{"formula": "Sr2Sn2Bi", "sg": "Cmmm", "xc": "DFT-HSE06", "electronic DOS in a window of about ±0.2 eV centered on the Fermi energy [states/eV per atom]": 0.263}
{"formula": "AgSe", "sg": "I4/m", "xc": "HSE12s", "electronic DOS in a window of about ±0.2 eV centered on the Fermi energy [states/eV per atom]": 0.290}
{"formula": "Al3Cu2", "sg": "I4/mmm", "xc": "DFT-r2SCAN", "electronic DOS in a window of about ±0.2 eV centered on the Fermi energy [states/eV per atom]": 0.321}
{"formula": "Sr2Pd3ZnGa4", "sg": "P-4m2", "case": "on the lattice of Sr2Au3ZnGa4", "xc": "AM05", "electronic DOS in a window of about ±0.2 eV centered on the Fermi energy [states/eV per atom]": 0.550}
{"formula": "fcc titanium", "xc": "vdW-DF-cx", "electronic DOS in a window of about ±0.2 eV centered on the Fermi energy [states/eV per atom]": 1.657, "average vF [10⁵ m/s]": 3.530, "polycrystalline shear modulus in the Voigt-Reuss-Hill approximation [GPa]": 38.24, "isotropic Young's modulus in the Voigt–Reuss–Hill (VRH) scheme [GPa]": 103.5, "single-crystal elastic constant C11 [GPa]": 141.9, "single-crystal elastic constant C12 [GPa]": 106.5, "measured": "Ti (hcp): Young's modulus = 116 GPa (average); Ti (α (hcp), P63/mmc): shear modulus = 44 GPa (293 K)"}
{"formula": "AlFe3Nb2", "sg": "P4/mmm", "xc": "DFT-r2SCAN", "electronic DOS in a window of about ±0.2 eV centered on the Fermi energy [states/eV per atom]": 1.161, "spin polarization around the Fermi energy [%]": -26.05, "highest spin moment of any atom [μ_B]": 2.297}
{"formula": "Se4TiW", "sg": "Cmmm", "xc": "GFN1-xTB (tight binding)", "electronic DOS in a window of about ±0.2 eV centered on the Fermi energy [states/eV per atom]": 1.438}
{"formula": "IrLaPSi", "sg": "P4/nmm", "xc": "DFT-r2SCAN", "electronic DOS in a window of about ±0.2 eV centered on the Fermi energy [states/eV per atom]": 0.329, "polycrystalline shear modulus in the Voigt-Reuss-Hill approximation [GPa]": 68.62, "isotropic Young's modulus in the Voigt–Reuss–Hill (VRH) scheme [GPa]": 171.7, "single-crystal elastic constant C11 [GPa]": 237.9, "single-crystal elastic constant C12 [GPa]": 109.1, "single-crystal elastic constant C13 [GPa]": 46.56}
{"formula": "BaIrLa2", "sg": "R-3m", "case": "biaxially strained by +1% in the (0001) plane", "xc": "r2SCAN+SOC", "electronic DOS in a window of about ±0.2 eV centered on the Fermi energy [states/eV per atom]": 0.886, "strain-induced change in total energy [meV atom⁻¹]": 1.515, "avg. in-plane stress (+ = tension) [GPa]": 0.590}
{"formula": "A15 SnTa3", "case": "uniaxially strained by +3% along [111]", "xc": "DFT-r2SCAN", "electronic DOS in a window of about ±0.2 eV centered on the Fermi energy [states/eV per atom]": 0.988, "strain-induced change in total energy [meV atom⁻¹]": 3.821, "uniaxial stress (tension positive) [GPa]": 2.362}
{"formula": "Ca2Mg3Cu2", "sg": "C2/m", "xc": "r2SCAN-L", "electronic DOS in a window of about ±0.2 eV centered on the Fermi energy [states/eV per atom]": 0.490}
{"formula": "Mn4NiTa5", "sg": "P4/mmm", "xc": "HISS", "electronic DOS in a window of about ±0.2 eV centered on the Fermi energy [states/eV per atom]": 0.341}